DFT results

crystal  case  theory  remark  out-of-plane polar cation–anion displacement in cation layer 2 [Å]  out-of-plane polar cation–anion displacement in cation layer 3 [Å]  out-of-plane polar cation–anion displacement in cation layer 4 [Å]  out-of-plane polar cation–anion displacement in cation layer 5 [Å]  out-of-plane polar cation–anion displacement in cation layer 6 [Å]  out-of-plane polar cation–anion displacement in cation layer 7 [Å]
a shorted capacitor of polar (Pca21) Hf0.5Zr0.5O2 (001) between Ta-ended TaN(111) electrodes  8 cation planes thick, ordered alloy, rock-salt TaN strained to fit the film, abrupt single-domain model, polarization counted from cubic fluorite, polarized from bottom to top, with one O moved from the film's outermost layer into the electrode at the top interface, one per 79 Å², neutral cell, planes counted from the interface that the polarization points away from  r2SCAN+rVV10  not checked against measurements; an electrode reconstructed; the vacancy moved or changed its form; the defect is spread over several sites  0.30  0.31  0.31  0.32  0.32  0.32
(001)-oriented polar orthorhombic Hf0.5Zr0.5O2 (space group Pca2_1) between short-circuited (110)-oriented molybdenum electrodes  8 cation planes thick, ordered alloy, bcc Mo strained to fit the film, abrupt single-domain model, polarization counted from cubic fluorite, with 1/2 O removed for each outermost cation at its top interface, polarized toward the top interface, planes counted from the interface that the polarization points away from  r2SCAN+rVV10  not checked against measurements  0.25  0.27  0.27  0.27  0.27  0.27
a shorted capacitor of polar (Pca21) Hf0.5Zr0.5O2 (001) between O-ended RuO2(100) electrodes  8 cation planes thick, ordered alloy, rutile RuO2 strained to fit the film, abrupt single-domain model, polarization counted from cubic fluorite, polarized from bottom to top, with one O moved from the film's outermost layer into the electrode at the bottom interface, one per 79 Å², neutral cell, planes counted from the interface that the polarization points away from  r2SCAN+rVV10  not checked against measurements; the film became distorted at an interface  0.21  0.23  0.23  0.23  0.23  0.22